Calculated properties

compound & system & method & remark & ΔE$_{rel}$ at q = -2, initial geometry q = -1 [eV] & Huang-Rhys parameter for charge state -2, from the relaxed geometry of charge state -1 \\
\hline
rutile germanium dioxide & point defect Co$_\text{Ge}$, net spin moment: 0 μB for charge -1, 1 μB for charge -2, metastable defect configuration for charge -2 & r²SCAN & a lower electronic state was found; one charge would lose its carrier to a band; from an extrapolated curve; such values missed their lab check & 0.90 & 13 \\